DFT results

Calculations on Ga incorporated on the Hg sublattice (Ga_Hg) (site 2 of 2) in Hg₂SiS₄ (I4̄) (substitution level 1/10) with r2SCAN yield a substitution energy E_sub of -0.17 eV.